Within r²SCAN+rVV10, Co$_{8}$Al$_{7}$W in Fd$\bar{3}$m, #227 (dopants far apart) is found to have a N(E) within ~0.4 eV of E$_{F}$ of 0.444 states/eV per atom, a spin polarisation near the Fermi level of 43.99 %, a net magnetic moment of the simulation cell (spin only) of 6.981 Bohr magnetons and a maximum local spin moment of 0.702 Bohr magnetons. Within HSE12s, Mn$_{Sc}$ in LaScAl$_{2}$ in Fm$\bar{3}$m, #225 (1 in every 8 substituted) is found to have a N(E) within ~0.4 eV of E$_{F}$ of 0.387 states/eV per atom, a spin polarisation near the Fermi level of 1.93 %, a net magnetic moment of the simulation cell (spin only) of 4.843 Bohr magnetons and a maximum local spin moment of 4.786 Bohr magnetons. TaAl$_{2}$ in Pnma, #62 was studied in hybrid DFT (HSE06), where its N(E) within ~0.4 eV of E$_{F}$ equals 0.309 states/eV per atom. Ba2Sr2Cu in P4/mmm was studied in WC, where its N(E) within ~0.4 eV of E$_{F}$ equals 0.955 states/eV per atom. Neutral Va$_{Te}$ (site 2 of 2) in PdTe$_{2}$ in Pnma, #62 (24-atom simulation cell) was studied in r²SCAN+SOC, where its N(E) within ~0.4 eV of E$_{F}$ equals 0.480 states/eV per atom. Neutral Zn$_{Zr}$ in ZrZn$_{3}$ in P6$_{3}$/mmc, #194 (24-atom simulation cell) was studied in optB88-vdW, where its N(E) within ~0.4 eV of E$_{F}$ equals 0.471 states/eV per atom. Within HISS, Au substituting for Rh in Mg2NbRh4In in P4/mmm (1 in 16) is found to have a N(E) within ~0.4 eV of E$_{F}$ of 0.282 states/eV per atom. Within DFT (PBEsol), B substituting for C in Zr8C3N4O in R-3m (1 in 6) is found to have a N(E) within ~0.4 eV of E$_{F}$ of 0.268 states/eV per atom. ordered Ti$_{3}$Al$_{0.5}$In$_{0.5}$O in Amm2, #38 was studied in DFT (r2SCAN), where its N(E) within ~0.4 eV of E$_{F}$ equals 0.598 states/eV per atom and its enthalpy of mixing ΔH$_{mix}$ from the Cmcm end members Ti$_{3}$InO and Ti$_{3}$AlO equals 3.906 meV/atom. Within r²SCAN+SOC, a neutral Mo-on-Zn antisite in MoPd6Zn in P4/mmm (32-atom cell) is found to have a N(E) within ~0.4 eV of E$_{F}$ of 0.760 states/eV per atom. Within SOGGA11, a neutral Ar interstitial in HfPt4In in P21/m (24-atom cell) is found to have a N(E) within ~0.4 eV of E$_{F}$ of 0.310 states/eV per atom. Ag$_{In}$ in LaInAl in P31m, #157 (1 in every 9 substituted) was studied in hybrid DFT (HSE06), where its N(E) within ~0.4 eV of E$_{F}$ equals 0.473 states/eV per atom. Bi$_{Mn}$ in Mn$_{2}$V$_{3}$O$_{8}$ in C2/m, #12 (1 in every 4 substituted) was studied in r²SCAN+rVV10, where its N(E) within ~0.4 eV of E$_{F}$ equals 0.267 states/eV per atom, its spin polarisation near the Fermi level equals 99.60 %, its net magnetic moment of the simulation cell (spin only) equals 22 Bohr magnetons and its maximum local spin moment equals 4.292 Bohr magnetons. Within r²SCAN+rVV10, Pt3Ni in P-6m2 (remark: doubtful: the run may have ended in a false, metastable or unconverged electronic or spin state) is found to have a N(E) within ~0.4 eV of E$_{F}$ of 1.117 states/eV per atom, a spin polarisation near the Fermi level of -42.44 % and a maximum local spin moment of 1.122 Bohr magnetons. Within DFT (PBEsol), YPd$_{6}$Ga$_{4}$ in P$\bar{6}$m2, #187 is found to have a N(E) within ~0.4 eV of E$_{F}$ of 0.405 states/eV per atom. Within DFT (r2SCAN), W$_{Nb}$ (site 3 of 4) in Nb$_{2}$CN in P3m1, #156 (25% W-doped) is found to have a N(E) within ~0.4 eV of E$_{F}$ of 0.379 states/eV per atom.